First-principles data

| compound | case | functional | remark | passivation reaction energy (negative if exothermic) exchanging atoms with orthorhombic S8 (Fermi level at mid-gap of amorphous InGaZnO4) [eV] | passivation reaction energy (negative if exothermic) from H2S, releasing H2 (Fermi level at mid-gap of amorphous InGaZnO4) [eV] |
|---|---|---|---|---|---|
| V_O with added S near the a-SiO2/a-InGaZnO4 interface (model 2) | 0.4 Å deep in a-SiO2, measured from interface 1 | DFT-HSE06 | one site in one model; includes a wider rearrangement of the stack; not checked against measurements | -0.89 | -0.47 |